Simulation summary

When the (10-10) surface of Mg2Au4CuSn [R-3m] (5.3 Å film) is calculated with HSE06 hybrid DFT (remark: doubtful), the DOS within ~0.2 eV of E_F is 0.297 states/eV per atom.